Calculations on arsenic incorporated on the carbon sublattice in AgNCO (space group P2$_{1}$/m, #11) (1 in 8) with rVV10 yield a net magnetic moment of the simulation cell (spin only) of 1 μ_B and a maximum local spin moment of 0.286 μ_B.
With mBJ, we obtain for a neutral Ag-on-Ca antisite in Ca2LaAgF8 (space group I4/mmm) (24-atom cell) a net magnetic moment of the simulation cell (spin only) of 1 μ_B and a maximum local spin moment of 0.313 μ_B.
With DFT-r2SCAN, we obtain for bismuth incorporated on the calcium sublattice in SrCaNI (space group R3m, #160) (1 in 7) a net magnetic moment of the simulation cell (spin only) of 1 μ_B and a maximum local spin moment of 0.114 μ_B.
With DFT-PBEsol, we obtain for Zn substituting for Al in CaAlB3O7 (space group Cmme) (1 in 4) a net magnetic moment of the simulation cell (spin only) of 1 μ_B and a maximum local spin moment of 0.170 μ_B.
With DFT-r2SCAN, we obtain for scandium incorporated on the tungsten sublattice in hexagonal tungsten(VI) oxide (space group P6/mmm, #191) (1 in 6) a net magnetic moment of the simulation cell (spin only) of 3 μ_B and a maximum local spin moment of 0.287 μ_B.
With DFT-r2SCAN, we obtain for Mo substituting for V in SrAgVO4 (space group P21/m) (1 in 4) a net magnetic moment of the simulation cell (spin only) of 1 μ_B and a maximum local spin moment of 0.357 μ_B.
With DFT-PBEsol, we obtain for phosphorus incorporated on the oxygen sublattice (next to 4 La) in pyrochlore lanthanum zirconate (1 in 28) a net magnetic moment of the simulation cell (spin only) of 0.999 μ_B and a maximum local spin moment of 0.297 μ_B.
With DFT (LDA), we obtain for Mo substituting for Te in alpha-TeO2 (space group P41212) (25% Mo) a net magnetic moment of the simulation cell (spin only) of 1.999 μ_B and a maximum local spin moment of 1.440 μ_B.
Calculations on silver incorporated on the manganese sublattice (next to 3 Br and 3 Cl) in Mn$_{2}$Cl$_{2}$BrI (space group Cm, #8) (1 in 8) with r2SCAN+rVV10 (remark: doubtful: the moment doesn't fit the electron count, so bands are partly filled on this k-mesh) yield a net magnetic moment of the simulation cell (spin only) of 4.434 μ_B and a maximum local spin moment of 4.548 μ_B.
Calculations on calcium incorporated on the magnesium sublattice in MgMoF$_{5}$ (space group C2/c, #15) (1 in 4) with DFT-r2SCAN (remark: not the ground state) yield a net magnetic moment of the simulation cell (spin only) of 12 μ_B and a maximum local spin moment of 1.962 μ_B.
With DFT-PBEsol, we obtain for a neutral iridium-on-tantalum antisite in TaIrO$_{4}$ (space group C2/m, #12) (48-atom cell) (remark: doubtful: the moment doesn't fit the electron count, so bands are partly filled on this k-mesh) a net magnetic moment of the simulation cell (spin only) of 0.667 μ_B and a maximum local spin moment of 0.192 μ_B.
With r2SCAN+rVV10, we obtain for tin incorporated on the antimony sublattice in SrMn$_{2}$Sb$_{2}$ (space group P$\bar{3}$m1, #164) (1 in 12) (remark: doubtful) a net magnetic moment of the simulation cell (spin only) of 0.333 μ_B and a maximum local spin moment of 4.355 μ_B.
With r2SCAN+rVV10, we obtain for a neutral missing magnesium atom in MgZn$_{2}$O$_{3}$ (space group P$\bar{3}$m1, #164) (48-atom cell) (remark: doubtful) a net magnetic moment of the simulation cell (spin only) of 0.466 μ_B and a maximum local spin moment of 0.099 μ_B.
Calculations on N substituting for O in K2LaO6I (space group Fm-3m) (16.7% N) with DFT (LDA) yield a net magnetic moment of the simulation cell (spin only) of 1 μ_B and a maximum local spin moment of 0.842 μ_B.
Calculations on Ta substituting for Se (site 2 of 2) in γ-InSe (space group R3m) (1 in 14) with GAM yield a net magnetic moment of the simulation cell (spin only) of 1 μ_B and a maximum local spin moment of 0.498 μ_B.
Calculations on niobium incorporated on the molybdenum sublattice in La$_{2}$MoO$_{5}$ (space group I4/m, #87) (1 in 4) with DFT-HSE06 (remark: doubtful: the run may have ended in a false, metastable or unconverged electronic or spin state) yield a net magnetic moment of the simulation cell (spin only) of 3 μ_B and a maximum local spin moment of 0.393 μ_B.
With mBEEF, we obtain for a neutral missing scandium atom (site 2 of 4) in YScN$_{2}$ (space group R3m, #160) (48-atom cell) (remark: doubtful: the moment doesn't fit the electron count, so bands are partly filled on this k-mesh) a net magnetic moment of the simulation cell (spin only) of 2.342 μ_B and a maximum local spin moment of 0.254 μ_B.
With DFT-HSE06, we obtain for a neutral tellurium-on-manganese antisite in Ag$_{2}$MnGeTe$_{4}$ (space group I$\bar{4}$2m, #121) (32-atom cell) a net magnetic moment of the simulation cell (spin only) of 13.51 μ_B and a maximum local spin moment of 4.458 μ_B.
With r2SCAN+rVV10, we obtain for iron incorporated on the manganese sublattice in manganese(II) sulfide (space group I$\bar{4}$m2, #119) (1 in 16) a net magnetic moment of the simulation cell (spin only) of 1 μ_B and a maximum local spin moment of 4.241 μ_B.
With DFT-r2SCAN, we obtain for cobalt incorporated on the germanium sublattice in chalcopyrite cadmium germanium phosphide (space group I$\bar{4}$2d, #122) (1 in 8) a net magnetic moment of the simulation cell (spin only) of 1 μ_B and a maximum local spin moment of 1.008 μ_B.
With rVV10, we obtain for Zn substituting for Cr in Ba2CrNbO6 (space group Fm-3m) (1 in 4) (remark: not the ground state) a net magnetic moment of the simulation cell (spin only) of 7.999 μ_B and a maximum local spin moment of 2.406 μ_B.
With DFT-r2SCAN, we obtain for a neutral missing indium atom in ordered In$_{0.5}$Al$_{0.5}$Sb (space group P$\bar{4}$m2, #115) (32-atom cell) (remark: doubtful: the moment doesn't fit the electron count, so bands are partly filled on this k-mesh) a net magnetic moment of the simulation cell (spin only) of 0.729 μ_B and a maximum local spin moment of 0.022 μ_B.
Calculations on a neutral missing bromine atom (next to 3 Cd) in CdMnBr$_{4}$ (space group R$\bar{3}$m, #166) (24-atom cell) with r2SCAN+rVV10 (remark: doubtful: the moment doesn't fit the electron count, so bands are partly filled on this k-mesh) yield a net magnetic moment of the simulation cell (spin only) of 20.78 μ_B and a maximum local spin moment of 4.528 μ_B.
With DFT-PBEsol, we obtain for sodium incorporated on the barium sublattice (site 1 of 2) in KBa$_{2}$TlI$_{6}$ (space group R3, #146) (1 in 8) a net magnetic moment of the simulation cell (spin only) of 1 μ_B and a maximum local spin moment of 0.216 μ_B.
Calculations on Na substituting for Sn in LiNbO3-type ZnSnO3 (space group R3c) (1 in 8) with DFT-r2SCAN yield a net magnetic moment of the simulation cell (spin only) of 3 μ_B and a maximum local spin moment of 0.232 μ_B.
With PBEsol+SOC, we obtain for a neutral missing gallium atom (site 2 of 2) in Sc$_{2}$Ga$_{3}$AlN$_{6}$ (space group P2/m, #10) (24-atom cell) (remark: doubtful: the moment doesn't fit the electron count, so bands are partly filled on this k-mesh) a net magnetic moment of the simulation cell (spin only) of 2.539 μ_B, a maximum local spin moment of 0.259 μ_B and a highest atom-resolved orbital moment m$_{L}$ in absolute value of 0.001 μ_B.
With r2SCAN+D4, we obtain for Mg2Ga10B3N3P12 (space group Cm) (far pair) (remark: doubtful) a net magnetic moment of the simulation cell (spin only) of 0.498 μ_B and a maximum local spin moment of 0.058 μ_B.
Calculations on bismuth incorporated on the silicon sublattice in wurtz-stannite copper zinc silicon sulfide (1 in 4) with DFT-r2SCAN yield a net magnetic moment of the simulation cell (spin only) of 0.999 μ_B and a maximum local spin moment of 0.124 μ_B.
With DFT-PBEsol, we obtain for a neutral missing tellurium atom (8-fold site) in plutonium ditelluride (space group P4/nmm, #129) (24-atom cell) (remark: doubtful) a net magnetic moment of the simulation cell (spin only) of 40.26 μ_B.
With vdW-DF2, we obtain for aluminum incorporated on the nickel sublattice in barium nickelate (space group P6$_{3}$mc, #186) (1 in 6) a net magnetic moment of the simulation cell (spin only) of 0.959 μ_B and a maximum local spin moment of 0.079 μ_B.
Calculations on the neutral antimony self-interstitial in In$_{3}$AlP$_{3}$Sb (space group Pm, #6) (32-atom cell) with DFT-PBEsol (remark: doubtful) yield a net magnetic moment of the simulation cell (spin only) of 0.284 μ_B and a maximum local spin moment of 0.041 μ_B.
Calculations on a neutral missing potassium atom (3-fold site) in potassium bismuthate (space group Pn$\bar{3}$, #201) (60-atom cell) with r2SCAN+D4 yield a net magnetic moment of the simulation cell (spin only) of 0.990 μ_B and a maximum local spin moment of 0.042 μ_B.